[HSE06 (relaxed in HSE06)] fluorine substituting for oxygen in amorphous InGaZnO₄ with a low density of 4.75 g/cm³, at an O site originally bonded to Ga at 1.83 Å, Ga at 1.85 Å, Zn at 1.90 Å (remark: a learned potential made the glass; not checked against measurements; one site in one model): Fermi level, counted upwards from the conduction band minimum, at which the ion takes two electrons and parts into a neutral O vacancy and a distant ion (charge +1) = 0.42 eV